Calculated properties

Calculations on B5C2N5 (P3m1) (compare: mixture) with PBEsol against the same mixture relaxed again yield a formation energy with respect to competing phases (PBEsol) of 49 meV atom⁻¹.

Calculations on Th2TcCo3 (C2/m, no. 12) (compare: mixture) with PBEsol against the same mixture relaxed again yield a formation energy with respect to competing phases (PBEsol) of 46 meV atom⁻¹.

With PBEsol against the same mixture relaxed again, we obtain for Ce2Fe6Be11 (R-3m, no. 166) (compare: mixture) a formation energy with respect to competing phases (PBEsol) of 144 meV atom⁻¹.

With PBEsol against the same mixture relaxed again, we obtain for ThCu5Sb3 (Cmcm, no. 63) (compare: mixture) a formation energy with respect to competing phases (PBEsol) of 138 meV atom⁻¹.

Calculations on Ti2NiB3 (Cmcm, no. 63) (compare: mixture) with PBEsol against the same mixture yield a formation energy with respect to competing phases (PBEsol) of 25 meV atom⁻¹.